DFT results

Calculations on the Hf–O complex (Hf_Y–O_i) in cubic Y2O3 (charge +1, on the Y site with 6 O at 2.25 to 2.33 Å, atom: Y with 7 O at 2.24 to 2.51 Å, 2.5 Å from the defect) with PBEsol ΔSCF on r2SCAN geometries (remark: such values missed their lab check, which had only other elements) yield a core-level Y 3d binding-energy shift (relative to the same site in the perfect crystal) of 0.55 eV and a core-level Y 3d binding-energy shift (relative to the mean over Y's sites in the perfect crystal) of 0.53 eV.